Calculated properties

| Crystal | Symmetry | Theory | Result |
|---|---|---|---|
| trigonal ErTb2N3 | No. 164 | DFT (r2SCAN) | distance to the next valence band 0.00 eV |
| ordered Hf<sub>0.875</sub>Zr<sub>0.125</sub>O<sub>2</sub> | P1 | DFT (r2SCAN) | elastic constant (C11) 370 GPa; elastic constant (C12) 176 GPa; elastic constant (C13) 129 GPa; elastic constant (C22) 365 GPa; elastic constant (C23) 129 GPa; elastic constant (C33) 384 GPa |
| LaSe<sub>3</sub>TlZn | Cmcm | r²SCAN+rVV10 | energy above hull 42 meV/atom; cohesive energy 4.06 eV/atom; density 6.23 g/cm³; formation energy with spin-orbit coupling -1.304 eV/atom |
| ordered Sr<sub>0.5</sub>Ca<sub>0.5</sub>Zr<sub>4</sub>P<sub>6</sub>O<sub>24</sub> | P-1 | r²SCAN shifted to the HSE06 gap | refractive index at long wavelengths 1.66; electronic permittivity 2.74; refractive index at 589 nm 1.68; birefringence at long wavelengths 0.011; birefringence at 589 nm 0.011; Abbe number 49 |
| GaRu<sub>2</sub>Sc<sub>8</sub> | Imm2 | DFT (r2SCAN) | electrons per atom (filled shells, Sc 3d) 1.8; band centre from the Fermi level (filled shells, Sc 3d) -1.48 eV; electrons per atom (filled shells, Ru 4d) 7.5; band centre from the Fermi level (filled shells, Ru 4d) -2.14 eV; electrons per atom (filled shells, Ga 4s) 1.3; band centre from the Fermi level (filled shells, Ga 4s) -6.68 eV |
| hcp elemental magnesium | - | DFT (r2SCAN) | nearest neighbours (Mg–Mg) 3.16 Å |
| NiRh3Pt12 | P4/mmm | DFT (r2SCAN) | magnetisation 0.38 T; spin polarisation at Fermi level -12 % |
| PtSb<sub>2</sub>Sr | P2<sub>1</sub>/m | r²SCAN+rVV10 | calculated band gap with spin-orbit coupling 0.00 eV |